Compound	Symmetry	Method	Remark	Result
monoclinic Lu13Gd3O24	C2	r²SCAN and HSE06	-	electronic permittivity 3.66; ionic permittivity 9.11; refractive index 1.91; birefringence 0.002; reflectance below the gap 0.098; electronic polarisability 63.8 Å³ per formula unit
PbSb2O6-type SrSb2O6	P-31m	HSE06	-	electronic permittivity 3.14; refractive index 1.77; birefringence 0.164; reflectance below the gap 0.078; electronic polarisability 13.0 Å³ per formula unit
orthorhombic ReNd3O7	Cmcm	HSE06	-	electronic permittivity 4.72; refractive index 2.17; birefringence 0.069; reflectance below the gap 0.137; electronic polarisability 20.4 Å³ per formula unit
orthorhombic SiOF2	Pnna	r²SCAN and r²SCAN+rVV10	has imaginary modes	electronic permittivity 1.77; refractive index 1.33; birefringence 0.041; reflectance below the gap 0.020; electronic polarisability 3.12 Å³ per formula unit; highest polar longitudinal frequency 1178 cm-1